Simulation summary

Task: estimate the PBEsol result for the band of the Hf-O stretch of OH bonded to Hf (one mode per cell) at the reacting site after the step O-HfCl3* + H2O → O-HfCl2(OH)* + HCl (earlier: HfCl4 binds at O-H and loses Cl as HCl) on α-cristobalite SiO2(101) with a single-silanol density of 4.9 nm⁻² (cell area 1.6 nm²) (remark: such values missed their lab check in r2SCAN+rVV10; the product may have lower forms; less sure, as it couples to atoms that were held).
Answer: harmonic frequency 561 cm⁻¹

Q: What does r²SCAN give for Ti on Si's site next to interstitial C in 4H-SiC (space group P63mc) (4H polytype, charge -2, Cs symmetry, local vibrational mode: the 2nd highest of 2, mainly a stretch of Si-C)?
A: The harmonic vibrational frequency is 1050 cm⁻¹, the vibrational frequency in the harmonic approximation with the defect's C labelled as ¹³C rather than ¹²C is 1034 cm⁻¹ and the harmonic frequency with one ¹²C atom 1.46 Å from the defect's C replaced by ¹³C is 1034 cm⁻¹.

Task: estimate the r²SCAN+rVV10 result for the band of the bend of SiH bonded to three Si (4 modes per cell) at the reacting site before the step SiH2Cl2(g) → SiHCl2* + H* (at two bonded surface atoms (bare Si and bare Si)) on otherwise H-covered Si(110) (1.3 nm² cell).
Answer: harmonic band position averaged over modes with intensities as weights 634 cm⁻¹ and harmonic wavenumber ν̃ of the deuterated analogue (D instead of H) 471 cm⁻¹

Q: What does r²SCAN+rVV10 give for the band of the bend of OH bonded to three Zn (the higher in wavenumber of 2 such; one mode per cell) at the reacting site after the step O-H* + MoO2Cl2 → O-MoO2Cl* + HCl on hydroxylated wurtzite ZnO(0001) (5.6 bridging OH/nm²) (cell area 1.1 nm²) (remark: such values missed their lab check in r2SCAN+rVV10; the slab has an unscreened polarization field; the product may have lower forms)?
A: The harmonic frequency is 703 cm⁻¹ and the harmonic wavenumber ν̃ of the deuterated analogue (D instead of H) is 533 cm⁻¹.

Q: What does PBEsol at r²SCAN's lattice give for C_Si-C_Si in β-silicon nitride (space group P63/m, no. 176) (charge -2, Cs symmetry, local vibrational mode: the 3rd highest of 3 found about its light atoms, in a phonon gap) (remark: its lab check passed, but had no case like this; further local modes may be missing; may lie within the host's longitudinal optical band)?
A: The harmonic vibrational frequency (84-site supercell, single k-point) is 750 cm⁻¹.

Q: What does r²SCAN+rVV10 give for the band of the Ge-H stretch of GeH bonded to three Ge (8 modes per cell) on dimerized Ge(100) slab (2×1 reconstruction, one terminal H per dimer atom) (cell area 1.3 nm²)?
A: The harmonic band position averaged over modes with intensities as weights is 2062 cm⁻¹, the ν_anh (Morse estimate) is 1979 cm⁻¹ and the harmonic wavenumber ν̃ of the deuterated analogue (D instead of H) is 1468 cm⁻¹.

Task: estimate the HSE06 at r²SCAN's lattice result for H_i-H_i in β-gallium(III) oxide (charge 0, Cs symmetry, local vibrational mode: the 3rd highest of 4, mainly a rattling of the whole H2 molecule) (remark: the structure may be metastable in r2SCAN).
Answer: harmonic vibrational frequency 949 cm⁻¹

Q: What does PBEsol give for the band of the antisymmetric C-H stretch of CH3 bonded to N (the lower in wavenumber of 2 such; one mode per cell) at the reacting site after the step SiMe3(NMe2) → SiMe3* + NMe2* on clean monoclinic HfO2(-111) surface (cell area 1.3 nm²) (remark: such values missed their lab check in r2SCAN+rVV10; the product may have lower forms)?
A: The harmonic frequency is 2933 cm⁻¹.

Q: What does r²SCAN+rVV10 give for a gain peak (mostly the bend of OH bonded to two Al and Hf; the lower in wavenumber of 2 such) in the infrared difference spectrum (after less before, reacting groups only, field normal to the surface, 20 cm-1 line width) of the step O-H* + HfI4 → O-HfI3* + HI on hydroxylated alpha-Al2O3 (0001) carrying 15.3 × 10¹⁴ bridging OH/cm² (cell area 1.4 nm²) (remark: such values missed their lab check in r2SCAN+rVV10; the product may have lower forms)?
A: The harmonic frequency is 1083 cm⁻¹.

Q: What does rev-vdW-DF2 give for the band of the P-H stretch of PH bonded to two In and P (4 modes per cell) on InP(100)-(2×2), ending in P dimers with one H each (cell area 1.4 nm²)?
A: The harmonic band position averaged over modes with intensities as weights is 2300 cm⁻¹.

Task: estimate the r²SCAN+rVV10 result for a gain peak (mostly the umbrella of CH3 bonded to Si; the lower in wavenumber of 2 such) in the infrared difference spectrum (after less before, reacting groups only, field normal to the surface, 20 cm-1 line width) of the step O-H* + SiMe3(NMe2) → O-SiMe3* + HNMe2 on hydroxylated bixbyite In2O3(111), with 3.4 bridging OH per nm² (1.8 nm² cell) (remark: such values missed their lab check in r2SCAN+rVV10; noisy force constants; the product may have lower forms).
Answer: harmonic frequency 1248 cm⁻¹

Q: What does ωB97X-D3(BJ) give for gaseous ZrF3⁻ (singlet, anion of: zirconium trifluoride)?
A: The ω_harm (mode 1 of 6, numbered by increasing wavenumber) is 94 cm⁻¹, the ω_harm (mode 2 of 6, numbered by increasing wavenumber) is 129 cm⁻¹, the ω_harm (mode 3 of 6, numbered by increasing wavenumber) is 133 cm⁻¹, the ω_harm (mode 4 of 6, numbered by increasing wavenumber) is 559 cm⁻¹, the ω_harm (mode 5 of 6, numbered by increasing wavenumber) is 597 cm⁻¹ and the ω_harm (mode 6 of 6, numbered by increasing wavenumber) is 597 cm⁻¹.

Q: What does HSE06 at r²SCAN's lattice give for H_i-Y_Hf in monoclinic HfZrO4 (HZO) (space group Pc, no. 7) (polar orthorhombic phase, Hf and Zr in alternate (001) planes, charge 0, C1 symmetry, local vibrational mode: the 2nd highest of 2, a bend or wag of H across its bond to O)?
A: The harmonic vibrational frequency is 974 cm⁻¹.

Q: What does HSE06 at r²SCAN's lattice give for B on Si's site in HfSiO4 (space group I41/amd) (charge -1, D2d symmetry, local vibrational mode: the highest of 3, in a phonon gap) (remark: its lab check passed, but had no case like this)?
A: The harmonic vibrational frequency is 836 cm⁻¹.

Q: What does RPBE at r²SCAN's lattice give for N on O's site next to N on O's site in Cu2O (space group Pn-3m) (charge -1, D2d symmetry, local vibrational mode: the 3rd highest of 3, shared by the defect's N and N, 2-fold degenerate) (remark: its lab check passed, but had no case like this)?
A: The harmonic vibrational frequency is 711 cm⁻¹.

Q: What does rev-vdW-DF2 give for the band of the in-plane vibration of H bonded to three Mo (mixed with the up-and-down vibration of H bonded to three Mo; 2 modes per cell) at the reacting site after the step EtSH → SEt* + H* (EtSH dissociates at a bond to H) on clean Mo(110) (cell area 1.1 nm²) (remark: such values missed their lab check in r2SCAN+rVV10; the product may have lower forms)?
A: The harmonic band position averaged over modes with intensities as weights is 725 cm⁻¹.

Task: estimate the r²SCAN result for H_i-Mg_Ga in wurtzite gallium nitride (charge 0, Cs symmetry, local vibrational mode: the 2nd highest of 4, a bend or wag of H across its bond to N).
Answer: harmonic vibrational frequency 1019 cm⁻¹

Q: What does HSE06 at r²SCAN's lattice give for a H_i center in anatase titanium dioxide (space group I41/amd, no. 141) (charge +1, Cs symmetry, local vibrational mode: the 2nd highest of 2, a bend or wag of H across its bond to O) (remark: may lie within the host's longitudinal optical band)?
A: The harmonic vibrational frequency is 953 cm⁻¹.

Task: estimate the r²SCAN+rVV10 result for a gain peak (mostly the Si-H stretch of SiH bonded to Ge and two Si) in the infrared difference spectrum (after less before, reacting groups only, field normal to the surface, 20 cm-1 line width) of the step Si2H6(g) → Si2H5* + H* (at the two atoms of one dimer (bare Si and bare Si)) on clean Si0.75Ge0.25(001)-2×1 (cell area 2.4 nm²) (remark: the product may have lower forms).
Answer: harmonic frequency 2151 cm⁻¹

Task: estimate the ωB97X-D3(BJ) result for gaseous FeO(OH)⁻ (quintet, anion of: hydroxooxoiron).
Answer: ω_harm (mode 1 of 6, numbered by increasing wavenumber) 142 cm⁻¹, ω_harm (mode 2 of 6, numbered by increasing wavenumber) 150 cm⁻¹, ω_harm (mode 3 of 6, numbered by increasing wavenumber) 524 cm⁻¹, ω_harm (mode 4 of 6, numbered by increasing wavenumber) 552 cm⁻¹, ω_harm (mode 5 of 6, numbered by increasing wavenumber) 846 cm⁻¹ and ω_harm (mode 6 of 6, numbered by increasing wavenumber) 3913 cm⁻¹